Calculated properties

LaCoN (P42/mmc)
functional: r2SCAN
absorptive part of the interband relative permittivity at 3 eV: 9.0
absorptive part of the interband relative permittivity at 5 eV: 7.1

CuAu3Zn8 (Fmmm)
functional: r2SCAN
absorptive part of the interband relative permittivity at 3 eV: 8.0
absorptive part of the interband relative permittivity at 5 eV: 4.1

Ga3Sn (Cmcm)
functional: r2SCAN
absorptive part of the interband relative permittivity at 0.5 eV: 144
absorptive part of the interband relative permittivity at 0.75 eV: 95
absorptive part of the interband relative permittivity at 1 eV: 48
absorptive part of the interband relative permittivity at 1.25 eV: 40
absorptive part of the interband relative permittivity at 1.5 eV: 33
absorptive part of the interband relative permittivity at 2 eV: 23

CaRh3Ga2 (P6/mmm)
functional: r2SCAN
absorptive part of the interband relative permittivity at 0.5 eV: 27
absorptive part of the interband relative permittivity at 0.75 eV: 47
absorptive part of the interband relative permittivity at 1 eV: 54
absorptive part of the interband relative permittivity at 1.25 eV: 34
absorptive part of the interband relative permittivity at 1.5 eV: 18
absorptive part of the interband relative permittivity at 2 eV: 13

Ba4Pd3Ga (Pmm2)
functional: r2SCAN
absorptive part of the interband relative permittivity at 3 eV: 10
absorptive part of the interband relative permittivity at 5 eV: 3.4

Sc4AuInC2 (P-6m2)
functional: r2SCAN
absorptive part of the interband relative permittivity at 0.5 eV: 38
absorptive part of the interband relative permittivity at 0.75 eV: 30
absorptive part of the interband relative permittivity at 1 eV: 18
absorptive part of the interband relative permittivity at 1.25 eV: 13
absorptive part of the interband relative permittivity at 1.5 eV: 11
absorptive part of the interband relative permittivity at 2 eV: 16

Ba2AgAu6Sn (C2/m)
functional: r2SCAN
absorptive part of the interband relative permittivity at 0.5 eV: 69
absorptive part of the interband relative permittivity at 0.75 eV: 45
absorptive part of the interband relative permittivity at 1 eV: 35
absorptive part of the interband relative permittivity at 1.25 eV: 30
absorptive part of the interband relative permittivity at 1.5 eV: 26
absorptive part of the interband relative permittivity at 2 eV: 15

Na2CdSn (P63/mmc)
functional: r2SCAN
absorptive part of the interband relative permittivity at 0.5 eV: 10
absorptive part of the interband relative permittivity at 0.75 eV: 6.6
absorptive part of the interband relative permittivity at 1 eV: 7.9
absorptive part of the interband relative permittivity at 1.25 eV: 9.2
absorptive part of the interband relative permittivity at 1.5 eV: 12
absorptive part of the interband relative permittivity at 2 eV: 21

HfPd8Zn2 (C2/m)
functional: r2SCAN
absorptive part of the interband relative permittivity at 3 eV: 15
absorptive part of the interband relative permittivity at 5 eV: 6.6

CrRhPt2 (P4/mmm)
functional: r2SCAN
absorptive part of the interband relative permittivity at 0.5 eV: 54
absorptive part of the interband relative permittivity at 0.75 eV: 44
absorptive part of the interband relative permittivity at 1 eV: 39
absorptive part of the interband relative permittivity at 1.25 eV: 36
absorptive part of the interband relative permittivity at 1.5 eV: 33
absorptive part of the interband relative permittivity at 2 eV: 27

Y2FeRh2Ir2B4 (Fmmm)
functional: r2SCAN
absorptive part of the interband relative permittivity at 0.5 eV: 17
absorptive part of the interband relative permittivity at 0.75 eV: 16
absorptive part of the interband relative permittivity at 1 eV: 32
absorptive part of the interband relative permittivity at 1.25 eV: 30
absorptive part of the interband relative permittivity at 1.5 eV: 27
absorptive part of the interband relative permittivity at 2 eV: 23

NiTi2S4 (Cm)
functional: r2SCAN
absorptive part of the interband relative permittivity at 3 eV: 13
absorptive part of the interband relative permittivity at 5 eV: 6.0